crystal & symmetry & case & method & remark & result \\
\hline
tetragonal Ac$_{2}$Se$_{3}$ & I$\bar{4}$2d & (001) surface & HSE06, as a correction to r²SCAN & - & ionization potential from the HSE06 hybrid functional 5.00 eV; HSE06 electron affinity 2.31 eV \\
triclinic AgVP$_{2}$Se$_{6}$ & P1 & (001) surface & HSE06, as a correction to r²SCAN+rVV10 & - & ionization potential from the HSE06 hybrid functional 5.96 eV; HSE06 electron affinity of the most stable surface 4.43 eV \\
CHS3 & P21 & (001) surface & HSE06, as a correction to r²SCAN+rVV10 & - & ionization potential from the HSE06 hybrid functional 5.34 eV; HSE06 electron affinity 3.21 eV \\
BiHgF8 & P-1 & (001) surface, atoms: as cut & HSE06, as a correction to r²SCAN+rVV10 & - & ionization potential from the HSE06 hybrid functional 11.60 eV; HSE06 electron affinity 8.60 eV \\
orthorhombic YHfTaO$_{6}$ & Pna2$_{1}$ & (210) surface, against: SiC & HSE06, as a correction to r²SCAN & about 0.8 eV more on a face of like energy & ionization potential from the HSE06 hybrid functional 7.42 eV; HSE06 electron affinity 1.37 eV \\
rhombohedral tellurium trioxide & R$\bar{3}$c & (21$\bar{3}$1) surface & HSE06, as a correction to r²SCAN+rVV10 & about 2.5 eV more on a face of like energy & ionization potential from the HSE06 hybrid functional 8.56 eV; HSE06 electron affinity of the most stable surface 5.48 eV \\
cubic Li$_{2}$HgCl$_{4}$ & Fd$\bar{3}$m & (100) surface & HSE06, as a correction to r²SCAN+rVV10 & about 0.5 eV more on a face of like energy & ionization potential from the HSE06 hybrid functional 8.18 eV; HSE06 electron affinity 4.41 eV \\
tetragonal LuBiO$_{4}$ & P4/nbm & (111) surface & HSE06, as a correction to r²SCAN+rVV10 & a learned potential puts a cut that couldn't be used 0.12 J/m² lower & ionization potential from the HSE06 hybrid functional 8.18 eV; HSE06 electron affinity of the most stable surface 5.78 eV \\
rhombohedral CuAlF$_{6}$ & R$\bar{3}$ & (01$\bar{1}$2) surface & HSE06, as a correction to r²SCAN & - & ionization potential from the HSE06 hybrid functional 13.46 eV; HSE06 electron affinity 9.64 eV \\
Na2Te & P63/mmc & (11-22) surface & HSE06, as a correction to r²SCAN+rVV10 & - & ionization potential from the HSE06 hybrid functional 5.10 eV; HSE06 electron affinity of the most stable surface 2.54 eV \\
tetragonal BaSrZnGaPO$_{3}$ & P4/nmm & (001) surface & HSE06, as a correction to r²SCAN+rVV10 & - & ionization potential from the HSE06 hybrid functional 2.19 eV; HSE06 electron affinity of the most stable surface 0.39 eV \\
monoclinic Nd$_{4}$Si$_{2}$PO$_{8}$Cl & P2$_{1}$/m & (110) surface & HSE06, as a correction to r²SCAN & 4f levels left out & ionization potential from the HSE06 hybrid functional 4.69 eV; HSE06 electron affinity 1.67 eV \\
tetragonal KMgAs & P4/nmm & (100) surface, atoms: as cut & HSE06, as a correction to r²SCAN+rVV10 & - & ionization potential from the HSE06 hybrid functional 4.25 eV; HSE06 electron affinity 2.23 eV \\
monoclinic GeWO$_{4}$ & C2/m & (20$\bar{1}$) surface, against: TiO2 & HSE06, as a correction to r²SCAN+rVV10 & - & ionization potential from the HSE06 hybrid functional 4.64 eV; HSE06 electron affinity 3.56 eV \\
monoclinic In(SeO$_{4}$)(OH) & P2$_{1}$/c & (100) surface & HSE06, as a correction to r²SCAN+rVV10 & about 0.9 eV more on a face of like energy & ionization potential from the HSE06 hybrid functional 9.62 eV; HSE06 electron affinity of the most stable surface 4.73 eV \\
Rb4Y2CdHfO8 & Cmce & (001) surface & HSE06, as a correction to r²SCAN+rVV10 & - & ionization potential from the HSE06 hybrid functional 1.66 eV; HSE06 electron affinity -2.75 eV \\
LiNbO3-type lithium tantalate & - & (11$\bar{2}$0) surface, against: InP & HSE06, as a correction to r²SCAN+rVV10 & a learned potential puts a cut that couldn't be used 0.36 J/m² lower & ionization potential from the HSE06 hybrid functional 9.04 eV; HSE06 electron affinity 3.63 eV \\
rhombohedral barium hexafluorostannate & R$\bar{3}$ & (11$\bar{2}$0) surface, against: CdTe & HSE06, as a correction to r²SCAN+rVV10 & - & ionization potential from the HSE06 hybrid functional 11.20 eV; HSE06 electron affinity 3.63 eV \\
monoclinic ordered HgIn$_{0.5}$GaAl$_{0.5}$S$_{4}$ & C2 & (10$\bar{1}$) surface & HSE06, as a correction to r²SCAN & - & ionization potential from the HSE06 hybrid functional 7.54 eV; HSE06 electron affinity 4.92 eV \\
orthorhombic BaB$_{2}$Se$_{6}$ & Cmce & (001) surface & HSE06, as a correction to r²SCAN+rVV10 & - & ionization potential from the HSE06 hybrid functional 6.00 eV; HSE06 electron affinity 3.37 eV \\
trigonal CaAs$_{2}$O$_{6}$ & P$\bar{3}$1m & (10$\bar{1}$1) surface & HSE06, with the vacuum from r²SCAN+rVV10 & - & ionization potential from the HSE06 hybrid functional 9.11 eV; HSE06 electron affinity of the most stable surface 3.33 eV \\
monoclinic Li$_{2}$ZnGeSe$_{2}$S$_{2}$ & Pc & (010) surface & HSE06, as a correction to r²SCAN+rVV10 & - & ionization potential from the HSE06 hybrid functional 6.72 eV; HSE06 electron affinity 3.40 eV \\
triclinic Cd$_{4}$AuAl(BF$_{4}$)$_{4}$F$_{12}$ & P$\bar{1}$ & (001) surface & HSE06, as a correction to r²SCAN+rVV10 & - & ionization potential from the HSE06 hybrid functional 12.21 eV; HSE06 electron affinity of the most stable surface 8.58 eV \\
trigonal MgAs$_{2}$O$_{6}$ & P$\bar{3}$1m & (10$\bar{1}$2) surface & HSE06, as a correction to r²SCAN+rVV10 & - & ionization potential from the HSE06 hybrid functional 9.27 eV; HSE06 electron affinity of the most stable surface 3.93 eV \\